compound & space group & system & theory & result & experimental value \\
\hline
YTa2N4 & Cmcm & O substituting for N (next to 3 Ta and 2 Y), 1 in 24 & hybrid DFT (HSE06) & density of states within about 0.4 eV of the Fermi level 0.134 states/eV per atom & - \\
Sr$_2$Mg$_4$SnGe$_3$ & P$\bar{4}$m2, no. 115 & - & rev-vdW-DF2 & density of states within about 0.4 eV of the Fermi level 0.220 states/eV per atom & - \\
Fe$_3$Ir & P4/mmm, no. 123 & - & DFT-PBEsol & density of states within about 0.4 eV of the Fermi level 0.842 states/eV per atom; spin polarisation near the Fermi level -4.47 %; largest spin moment on one atom 2.716 μB & - \\
TlCuS & P4/nmm & Cl substituting for S, 1 in 8 & hybrid DFT (HSE06) & calculated widest gap near the Fermi level 0.743 eV; calculated gap between filled and empty levels 0.000 eV & - \\
Cu$_{13}$Zn$_3$ & P$\bar{6}$m2, no. 187 & - & DFT (r2SCAN) & lattice constant a 5.108 Å; lattice constant c 8.342 Å & - \\
MgI2 & R-3m & - & HSE06+D3 & lattice constant a 4.154 Å; lattice constant c 42.57 Å; density 4.355 g/cm³; mean distance to the nearest neighbour 2.915 Å; mean spacing of the layers 7.095 Å & MgI2 (P-3m1): density = 4.43 g/cm³ (298 K) \\
SrMnF$_6$ (11$\bar{2}$0) & R$\bar{3}$m, no. 166 & film thickness 7.1 Å & DFT (r2SCAN) & largest spin moment on one atom 2.542 μB & - \\
Nb$_{14}$WRh & Cmmm, no. 65 & V$_{Nb}^{0}$ defect (site 4 of 6), supercell of 32 atoms & hybrid DFT (HSE06) & density of states within about 0.4 eV of the Fermi level 0.938 states/eV per atom & - \\